First-principles data

r²SCAN+rVV10 gives a surface Co atom (bonded to 9 Co, and to C and O of the adsorbate; level with the adsorbate-free surface's top heavy atom; one of 3 alike) beside intact adsorbed tricarbonyl(1,3-cyclohexadiene)ruthenium on uncovered (0001) face of cobalt (coverage 1.19 per nm²) a d_min(Co–Co) of 2.42 Å, a maximum Co–Co bond length of 2.54 Å, a r(Co_surf–C_ads) of 2.10 Å and a r(Co_surf–O_ads) of 2.16 Å.